Calculated properties

pseudomorphic Ag on 1L-WS2 was studied in DFT (PBEsol) (remark: the same calculation in r2SCAN+rVV10 missed its lab check on wetting), where its energy per atom to add monolayer 1 from the unstrained bulk metal (negative if it wets) equals 0.98 eV, its energy per atom to add monolayer 2 from the unstrained bulk metal equals 0.14 eV, its energy per atom to add monolayer 3 from the unstrained bulk metal equals 0.02 eV, its change in surface energy from the first monolayer, against the bulk metal equals 1.84 J/m² and its binding energy per atom of the first monolayer against free atoms (positive if bound) equals 2.10 eV.

an isolated neutral Cr–Br atom pair (lowest electronic state found, classical scattering, repulsive part of the potential, vs. center-of-mass energy) was studied in scalar-relativistic r2SCAN (remark: not checked against measurements), where its momentum-transfer cross section (at 100 eV) equals 3.93 Å², its momentum-transfer cross section (at 300 eV) equals 2.40 Å², its momentum-transfer cross section (at 1000 eV) equals 1.24 Å² and its momentum-transfer cross section (at 3000 eV) equals 0.613 Å².

the aqueous equilibrium [ZrF(OH)(H2O)6]²⁺ ⇌ [ZrF(OH)2(H2O)4]⁺ + H2O + H⁺ was studied in PBE0-D3(BJ)/SMD//B3LYP-D4 with 12 explicit outer waters (remark: the same calculation in ωB97M-V/SMD missed its lab check; the method's mean absolute error on like measurements is 2.2 log units), where its pKa at 25 °C equals 1.3.

A palladium dopant on a zirconium site in monoclinic ZrO2 (P21/c) was studied in r2SCAN with HSE06 band edges (remark: a further charge may be stable), where its highest stable charge equals 0.00 e and its lowest stable charge equals -4 e.

Within transition-state theory on optB88-vdW//r2SCAN+rVV10, the reaction N-H* + MoOF4 → N-MoOF3* + HF on amorphous Si3N4, surface groups: 4.3 NH2/nm² + 4.3 NH/nm² (in-plane cell area 1.16 nm², pressure of the gas 10 Pa) (remark: not checked against measurements; its edge-sharing tetrahedra may be unusually reactive; one patch of a glass that a learned potential made; the slab has a lower form; with estimated vibrations) is found to have a Arrhenius activation energy of desorption of the gaseous product (250 °C) of 0.47 eV and a log10 of the rate constant of desorption of the gaseous product in s⁻¹ (250 °C) of 9.8.

Within spin-polarized r2SCAN+rVV10 on geometries relaxed without spin, a shorted capacitor of wurtzite GaN (0001) between C-ended TaC(111) electrodes (8 cation planes thick, rock-salt TaC strained to fit the film, single domain) (remark: the same calculation in r2SCAN+rVV10 missed its lab check; an interface reacted; includes any change in the interface's bonding) is found to have a change in the electron barrier on polarization switching (pointing away from the electrode minus toward it) of -0.90 eV.

the reaction Al(CH3)2ClF* → Al(CH3)2F* + Cl* on Al-terminated Al3Ti(110) was studied in rev-vdW-DF2, where its Al-Cl distance in the transition state (breaking bond) equals 2.64 Å, its magnitude of the transition state's imaginary frequency (rigid slab) equals 66 cm-1, its net Bader charge on the adsorbate in the transition state equals -1.08 e and its zero-point correction to the forward barrier equals -0.02 eV.

Within rev-vdW-DF2//r2SCAN+rVV10, the reaction Si (adatom) + Al (top layer) → Si (top layer) + Al (adatom) (incorporation of an adatom) on clean AlN(10-10) surface (lateral cell area of 1.23 nm²) (remark: not checked against measurements) is found to have an incorporation energy (negative if favourable) of 0.06 eV.

A surface Ta atom (bonded to 5 O; 3.6 Å below the surface's top heavy atom; one of 4 alike) of amorphous Ta2O5 with 4.7 OH per nm² was studied in r2SCAN ΔSCF on r2SCAN+rVV10 geometries (remark: its lab check passed, but had no case like this; one small patch, and a learned potential made the glass; the surface is metastable, as it has a lower form; its calibration, in a metal, may not carry over; less sure for a transition metal in a compound), where its core-level Ta 4f7/2 binding energy (from the vacuum level, calibrated to one measured line) equals 30.95 eV.

Within r2SCAN+rVV10//rev-vdW-DF2, Rh(C2H4)Cp adsorbed on Rh(211) (remark: the same calculation in rev-vdW-DF2 missed its lab check; the slab's lower magnetic state isn't used) is found to have a formation energy (against Rh(s), CH4(g) and H2(g)) of 5.78 eV.

Within transition-state theory on r2SCAN+rVV10, one Ar atom in a-AlN (remark: not checked against measurements; a learned potential made the glass; uncertain by an order of magnitude or more; a real film may be far more permeable; in some cells a lower path may be missing, or one of the path's saddles is unconfirmed, so the barrier may be too low) is found to have a log10 of the permeability in mol/(m s Pa) (dilute gas, 25 °C, median over 5 cells) of -139.5, a log10 of the permeability in mol/(m s Pa) (dilute gas, 200 °C, median over 5 cells) of -93.2 and a log10 of the permeability in mol/(m s Pa) (dilute gas, 400 °C, median over 5 cells) of -69.8.

Within DFT-LDA, a vdW bilayer of In2S3 with α-In2Se3-type layers stacked AcBbA BcCaB and their four-coordinate sides in contact (stacking sequence read from the bottom up, capital letters denote anions) (remark: not checked against measurements; a layer's own planes slip at some shifts, so it may keep its form only by symmetry) is found to have a valence band maximum relative to the vacuum above of -7.161 eV and a conduction band minimum relative to the vacuum above of -6.245 eV.